Simulation summary

1. TiMnGaC in P63mc: GGA-PBEsol lattice parameter along the a axis 2.952 Å, c-axis length 12.50 Å, density 6.494 g/cm³, nearest-neighbor distance averaged over all atoms 2.134 Å, shortest nearest-neighbor distance 1.918 Å
2. Au$_{3}$SrSi$_{2}$ in C2/m: r²SCAN lattice parameter along the a axis 16.03 Å, lattice parameter b 4.315 Å, c-axis length 7.622 Å, density 10.09 g/cm³, nearest-neighbor distance averaged over all atoms 2.577 Å, lattice angle β of the conventional cell 113.5 deg